## CuAlTe2 (I-42d, no. 122)
r2SCAN, of the electrons alone, at long wavelengths results
birefringence: 0.007
refr. index: 2.931
experimental value: refractive index 3.3 (chalcopyrite)

## Sn6SiF16 (C2/c, no. 15)
r2SCAN, of the electrons alone, at long wavelengths results
birefringence: 0.062
refr. index: 1.765

## ZnCN2 (P42/mmc, no. 131)
HSE06, of the electrons alone, at long wavelengths results
birefringence: 0.595
refr. index: 1.826

## stannite Cu2ZnSiTe4 (I-42m, no. 121)
r2SCAN, of the electrons alone, at long wavelengths results
birefringence: 0.141
refr. index: 3.340